* Cd3SeTe2 (No. 5), lattice fixed to that of Hg3SeTe2: DFT-PBEsol computed E_gap 0.00 eV
* MnAg2MgO4 (No. 10): DFT-PBEsol ΔEf -1.44 eV/atom